When the reaction Mo(MeCp)(CO)2(NO) → Mo(MeCp)(CO)(NO)* + CO (Mo(MeCp)(CO)2(NO) = dicarbonyl(methylcyclopentadienyl)(nitrosyl)molybdenum) at a full inhibitor layer of (dimethylamino)trimethylsilane (bound by SiMe3(NMe2) + H* → SiC3H9* + C2H7N; 2.8 per nm²) on amorphous SiO2 with 4.1 OH/nm² (lateral cell area 1.45 nm², under 10 Pa of gas) is calculated with transition-state theory on optB88-vdW//r2SCAN+rVV10 (remark: not checked against measurements; one patch of a glass that a learned potential made; the slab has a lower form; with estimated vibrations), the Arrhenius E_a of the reaction from the adsorbed state at 250 °C is 2.36 eV, the log10 k_fwd (k_fwd in s⁻¹, adsorbed reactant) at 250 °C is -10.8, the decadic logarithm of the reverse reaction rate constant, k in s⁻¹, at 250 °C is 9.0 and the decadic logarithm of the reaction probability per incident molecule at 250 °C is -22.3.
We ran transition-state theory on optB88-vdW//r2SCAN+rVV10 on the reaction C3H7O* + H2O → iPrOH + OH* at a full inhibitor layer of isopropanol (bound by iPrOH → C3H7O* + ½ H2; 3.4 per nm²) on bare Cu(111) surface (lateral cell area 1.48 nm², under 10 Pa of gas) (remark: r2SCAN+rVV10 missed its lab check on layers' densities and losses) and found that its Arrhenius E_a of the reaction from the adsorbed state at 250 °C is 0.06 eV, its log10 k_fwd (k_fwd in s⁻¹, adsorbed reactant) at 250 °C is 10.5, its decadic logarithm of the reverse reaction rate constant, k in s⁻¹, at 250 °C is 12.5, its Arrhenius activation energy for desorption of the gaseous product at 250 °C is 0.80 eV, its log10 of the rate coefficient for desorption of the gaseous product in s⁻¹ at 250 °C is 9.8 and its decadic logarithm of the reaction probability per incident molecule at 250 °C is -3.9.
We ran transition-state theory on ωB97M-V//r2SCAN+rVV10 on the reaction Ru(PhEt)(Et-chd) → Ru(PhEt)* + Et-chd (Ru(PhEt)(Et-chd) = (1-ethyl-1,4-cyclohexadiene)(ethylbenzene)ruthenium) on adsorbate-free amorphous HfO2 (lateral cell area 1.19 nm², under 10 Pa of gas) (remark: r2SCAN+rVV10 missed its lab check on sticking probabilities; a lower path may exist; crowded by its periodic images; one patch of a glass that a learned potential made) and found that its Arrhenius E_a of the reaction from the adsorbed state at 250 °C is 1.61 eV, its log10 k_fwd (k_fwd in s⁻¹, adsorbed reactant) at 250 °C is -0.4, its decadic logarithm of the reverse reaction rate constant, k in s⁻¹, at 250 °C is 0.4 and its decadic logarithm of the reaction probability per incident molecule at 250 °C is -2.2.